DFT results

- F atom at the [11̄00]-axis symmetric tilt grain boundary on the (112̄1) plane of hcp Ru, one solute atom per 0.84 nm²: DFT-r2SCAN (remark: this method missed its lab check) energy change on moving the solute from a substitutional site in bulk Ru to the most stable segregation site -1.14 eV